tetragonal RbWN<sub>2</sub>F in P4/mmm was studied in optB86b-vdW, where its near-Fermi-level density of states (DOS, window half-width ≈ 0.2 eV) equals 0.331 states/eV per atom.

Within GGA-PBE, β-Sn (under an applied pressure of 3 GPa) is found to have a near-Fermi-level density of states (DOS, window half-width ≈ 0.2 eV) of 0.438 states/eV per atom, a mean Fermi speed of 13.38 10⁵ m/s, an isotropically averaged Drude plasma energy of 9.537 eV, an ab-plane unscreened plasma frequency of 9.775 eV, a Drude plasma energy ħω_p along the c axis of 9.043 eV and a direction-averaged ρλ of 8.028 10⁻¹⁶ Ω m².

Al3AsS3 in R3m was studied in r²SCAN (remark: doubtful), where its near-Fermi-level density of states (DOS, window half-width ≈ 0.2 eV) equals 0.467 states/eV per atom.

Au was studied in WC, where its near-Fermi-level density of states (DOS, window half-width ≈ 0.2 eV) equals 0.283 states/eV per atom and its mean Fermi speed equals 13.38 10⁵ m/s.